Calculated properties

crystal & symmetry & method & remark & E$_f$ [eV atom⁻¹] \\
\hline
AuTiZr$_2$ & P4/mmm & PET-OMAD-S (machine-learned potential) & - & -0.3 \\
ordered Cu$_2$Si$_{0.5}$Ge$_{0.5}$S$_3$ & P1 & PBEsol+D3(BJ) & doubtful: it includes the strain energy of another functional's geometry & -0.5 \\
CoCaSb$_2$ & P4/nmm & DFT-PBEsol & - & -0.5 \\
InPdTi & P-62m & DFT-HSE06 & - & -0.5 \\